crystal	symmetry	method	result
Sc2HfH6	P-3m1	r2SCAN+D4	density ρ 5.80 g/cc; formation energy ΔEcp relative to the most competing phases 6 meV/atom; Fermi-level density of states 0.18 per eV per atom
MgCdSe4	R-3	r2SCAN+rVV10	density ρ 5.37 g/cc; cohesive energy (E_coh) 3.06 eV per atom